DFT results

r²SCAN predicts that the asymmetric (2 $\bar{3}$ 5)/($\bar{1}$ 0 $\bar{1}$) boundary between MnP-type NiSi grains misoriented by 104° with oxygen in interstitial boundary sites (rank 3 among 156 sites, lowest MLIP energy first, solute density 0.79 nm⁻²) (remark: not checked against measurements; the solute changed the boundary's structure; may depend on the cell's size) has a segregation energy relative to the most stable site in bulk NiSi (negative if bound) of -1.89 eV.